Ir₃Rh₁₂Cr (P4/mmm, tetragonal)
functional: r2SCAN
formation enthalpy: 0.0 eV atom⁻¹

Sn₃Pd₂Sr₃ (C2/m, monoclinic)
functional: r2SCAN
formation enthalpy: -0.7 eV atom⁻¹

Ti2AgAu (Pmma)
functional: r2SCAN
formation enthalpy: -0.3 eV atom⁻¹

GaCuTe₂ (P3m1, trigonal)
functional: r2SCAN+rVV10
formation enthalpy: -0.2 eV atom⁻¹
experimental value: GaCuTe2 (I-42d): formation enthalpy = -168.2 kJ/mol